First-principles data

[DFT-r2SCAN] Sr2Pd3O8 in R-3m: lattice thermal conductivity along a at 300 K by the Boltzmann equation in r2SCAN = 21.18 W/(m K), lattice thermal conductivity along b at 300 K by the Boltzmann equation in r2SCAN = 21.18 W/(m K), lattice thermal conductivity along c at 300 K by the Boltzmann equation in r2SCAN = 15.14 W/(m K), free path beyond which half of the heat is carried at 300 K by the Boltzmann equation in r2SCAN = 71.9 nm, mean lattice thermal conductivity with one isotope of each element at 300 K by the Boltzmann equation in r2SCAN = 19.52 W/(m K), share of the heat-carrying phonons' scattering that is by four-phonon collisions at 300 K by the Boltzmann equation in r2SCAN = 2.9 %
[DFT-r2SCAN] ZnSb2(001) slab in P4_12_12, tetragonal: surface energy = 0.32 J/m2